Calculated properties

SrCaAgAu in Amm2, no. 38
functional: r2SCAN meta-GGA
volume: 28.2 Å³/atom

Ca3Ru2Zn9 in Immm
functional: r2SCAN meta-GGA
volume: 17.9 Å³/atom

Rb8PaO6 in R-3, no. 148
functional: r2SCAN+rVV10
volume: 29.9 Å³/atom

WMn2B4 in Immm, no. 71
functional: r2SCAN meta-GGA
volume: 8.5 Å³/atom

AcIrZn in P63/mmc, no. 194
functional: r2SCAN meta-GGA
volume: 23.5 Å³/atom

Na5Ce3Se8 in R-3m, no. 166
functional: r2SCAN+rVV10
volume: 26.2 Å³/atom

WRu5 in Amm2
functional: r2SCAN meta-GGA
volume: 13.9 Å³/atom

YZrFe8B2 in P6/mmm
functional: r2SCAN meta-GGA
volume: 12.7 Å³/atom